{"formula": "rutile ZnF2", "sg": "P42/mnm", "case": "-3% uniaxial strain along [001]", "xc": "DFT (LDA)", "directional harmonic mean hole mass ⟨1/m_h*⟩⁻¹ [m0]": 2.537, "E(ε) − E(0) [meV per atom]": 4.100, "stress along the uniaxial loading direction (positive for tension) [GPa]": -3.924}
{"formula": "SnSiO4", "sg": "C2", "xc": "PBE+D3(BJ)", "remark": "doubtful", "directional harmonic mean hole mass ⟨1/m_h*⟩⁻¹ [m0]": 6.622}
{"formula": "MgCaAl4O8", "sg": "F-43m", "xc": "DFT-PBEsol", "remark": "doubtful", "directional harmonic mean hole mass ⟨1/m_h*⟩⁻¹ [m0]": 3.568}
{"formula": "Mo4SrBa3O16", "sg": "P1", "xc": "DFT (r2SCAN)", "directional harmonic mean hole mass ⟨1/m_h*⟩⁻¹ [m0]": 3.323}